Computed values

r2SCAN meta-GGA run on TiCaSe₂ (space group R3̄m) finished: heat of formation = -1.70 eV/atom
DFT (PBEsol) run on In₄LaBa₃ (space group P4/mmm), (110) slab finished: surface energy γ = 0.58 J m⁻²
HSEsol run on Mg7ZnGa16Te16Se16 (space group C2) finished: magnetization M = 0.00 μB per atom
r2SCAN meta-GGA run on Zn₄Ni₄Sr₃ (space group I4̄3m) finished: density = 5.92 g/cm^3, energy relative to competing phases = 5 meV atom⁻¹, E_coh = 2.92 eV/atom, electronic DOS g(E_F) = 0.79 per eV per atom
r2SCAN meta-GGA run on Ni₃Co₄ (space group I4/mmm) finished: shear modulus G = 99 GPa, Young's modulus E = 259 GPa
HSE06 hybrid DFT run on TaLaO₄ (space group P2/c) finished: calculated band-gap energy = 5.54 eV
r²SCAN+rVV10 run on SnGa₂Br₆ (space group R3) finished: magnetization M = 0.00 μB per atom
r²SCAN+D4 run on AlO(HNO₃)₁₃(XeF₂)₁₆(NO₃)₂(OH)·H₂O (space group Cm) finished: heat of formation = -0.58 eV/atom
r²SCAN+rVV10 run on FeB₁₂S₁₁O₅₄ (space group P1) finished: heat of formation = -1.75 eV/atom
r²SCAN+rVV10 run on Sc4O4S3 (space group Amm2) finished: density = 3.67 g/cm^3, energy relative to competing phases = 48 meV atom⁻¹, E_coh = 6.43 eV/atom
r2SCAN meta-GGA run on Al₂Zn₂O₅ (space group R3m) finished: splitting between the top two valence bands at the VBM = 0.00 eV, minimum splitting between the top two valence bands near the VBM = 0.00 eV, depth of the highest opposite-spin valence state below the valence band maximum = 0.00 eV
HSE06 hybrid DFT run on Au₂BaSiSe₄ (space group I222) finished: calculated smallest direct gap = 1.93 eV, calculated band gap with SOC = 1.60 eV, density = 6.45 g/cm^3, energy relative to competing phases = -8 meV atom⁻¹
r²SCAN+U run on V₄Ti₂O₉ (space group P3̄c1) finished: bulk elastic modulus = 209 GPa
band alignment in G0W0 (on r²SCAN's bands) run on ZrTl₂O₃ (space group P2₁/m), (100) slab (remark: about 0.3 eV less on a face of like energy) finished: G0W0 conduction band offset relative to GaAs for the most stable surface = 0.95 eV
r²SCAN+rVV10 run on defect chalcopyrite Ga₂ZnTe₄, neutral vacancy on the zinc sublattice finished: change in net spin moment caused by a single vacancy = 0.00 μB
r2SCAN meta-GGA run on Mo₂Ta (space group I4/mmm), (116) slab finished: vacuum work function = 3.95 eV
r2SCAN meta-GGA run on AlW (space group P4/nmm) finished: heat of formation = -0.12 eV/atom
r²SCAN+U run on VBa₂O₄ (space group P2₁/c) finished: density = 5.33 g/cm^3, energy relative to competing phases = -8 meV atom⁻¹
r2SCAN meta-GGA run on Ti₄BN₂ (space group C2/m) finished: shear modulus G = 132 GPa, Young's modulus E = 322 GPa
r2SCAN meta-GGA run on SnIn₂AgBa (space group I4mm), (110) slab finished: surface energy γ = 0.63 J m⁻²
r2SCAN meta-GGA run on Sc₅As₄Se (space group Immm) finished: density = 4.89 g/cm^3, energy relative to competing phases = 3 meV atom⁻¹, E_coh = 5.10 eV/atom, electronic DOS g(E_F) = 0.20 per eV per atom
HSE06 hybrid DFT run on GeSi₁₅ (space group P1) finished: density = 2.53 g/cm^3, energy relative to competing phases = 4 meV atom⁻¹
r²SCAN+rVV10 run on CuBaAs₂ (space group Cmcm) finished: density = 6.48 g/cm^3, energy relative to competing phases = 10 meV atom⁻¹, E_coh = 3.89 eV/atom, electronic DOS g(E_F) = 0.27 per eV per atom
RPBE run on Ti₂SiN (space group P6₃/mmc), (101̄0) slab finished: DFT (RPBE) adsorption energy for H* = -0.11 eV
the study of a defect (r²SCAN, along one configuration coordinate) run on tetragonal VLaO₄, hafnium dopant on a vanadium site finished: FWHM of the defect emission band at room temperature = 0.60 eV, total Huang-Rhys (HR) factor of the defect centre = 20.2
r²SCAN+rVV10 run on MnPb₁₅S₄₈ (space group P1) finished: largest local moment = 3.49 μB, magnetization = 0.00 T, magnetic energy difference ΔE = E_other − E_FM (lowest-energy other order) = -4 meV per magnetic atom
r2SCAN meta-GGA run on BaKAsO₄ (space group Pnma), neutral vacancy on the oxygen sublattice finished: change in net spin moment caused by a single vacancy = 0.00 μB
r²SCAN+rVV10 run on calcite LuBO₃ (space group R3̄c) finished: magnetization M = 0.00 μB per atom
r²SCAN+rVV10 run on Ba6SnO2 (space group C2/m) finished: mean atomic volume = 41.0 Å^3/atom
r²SCAN+U run on Fe₈Co₃ZnO₁₆ (space group Cm) finished: heat of formation = -1.62 eV/atom
r²SCAN+rVV10 run on HfBa₇N₆ (space group Pbcn) finished: mean atomic volume = 22.8 Å^3/atom
r2SCAN meta-GGA run on beta-TaON finished: density = 10.95 g/cm^3, E_coh = 7.37 eV/atom